compound  space group  system  functional  remark  result
CrHfF6  I4/mmm  spins alternating (110) planes  PBEsol+SOC  doubtful: differences from other cells or methods may come from unequal k-meshes, smearings or other settings  maximum absolute local orbital moment 0.020 μB
tetragonal Ti3MnFe2  P4/mmm, no. 123  -  PBEsol+SOC  -  maximum absolute local orbital moment 0.011 μB
Cr5Au3  P4/mmm  -  PBEsol+SOC  -  maximum absolute local orbital moment 0.016 μB
Rh  Im-3m  -  r²SCAN+SOC  -  maximum absolute local orbital moment 0.076 μB; E − E_fcc 326.3 meV/atom
Hf3VSe8  R-3m  -  rev-vdW-DF2+SOC  -  maximum absolute local orbital moment 0.036 μB
tetragonal NdNiO2  P4/mmm, no. 123  -  PBEsol+U+SOC  doubtful: the run may have ended in a false, metastable or unconverged electronic or spin state  maximum absolute local orbital moment 1.975 μB
rhombohedral barium chromate(V) (Ba3Cr2O8)  R-3m, no. 166  -  r²SCAN+SOC  -  maximum absolute local orbital moment 0.015 μB
CsOsBr6  R-3m  at 4 GPa  rVV10+SOC  -  maximum absolute local orbital moment 0.014 μB